DFT results

Within r²SCAN+rVV10, SiH2(NHtBu)2 adsorbed on hydroxylated bixbyite In2O3(111), with 3.4 bridging OH per nm² (0.56 intact molecules per nm²) (remark: at best metastable, as a reacted form is lower in r2SCAN+rVV10) is found to have a shortest adsorbate–surface N–In distance of 2.33 Å, a shortest adsorbate–surface Si–O distance of 1.73 Å, a closest H···O hydrogen-bonding contact, adsorbate N-H as donor of 2.08 Å, a largest Si-N bond length change upon adsorption of 0.141 Å, a largest Si-H bond length change upon adsorption of 0.063 Å and a largest C-N bond length change upon adsorption of 0.032 Å.